Simulation summary

## interstitial O atom in the vicinity of the a-ZrO2/a-SiO2 interface, on the a-ZrO2 side, 0.8 Å from interface 1, bonds: 2 O at charge +2, 3 Zr at charge -2
r2SCAN results
remark: one site in one model; a metastable level in HSE06; not converged with the cell's size; its depth differs with its charge; the same calculation in HSE06 missed its lab check
trap energy E_T − E_V for the +2/+1 transition, with respect to the a-ZrO2 valence band: 0.63 eV

## oxygen vacancy near the a-ZrO2/a-Al2O3 interface, a-Al2O3 side of interface 1, d = 0.1 Å
r2SCAN results
remark: one site in one model; one charge is only metastable; the glass itself may hold the carrier; the defect moves or rebonds away from this site; a nearby site is lower; a lower state of another sort isn't counted; the same calculation in HSE06 missed its lab check
trap energy E_T − E_V for the +1/0 transition, with respect to the a-ZrO2 valence band: 4.76 eV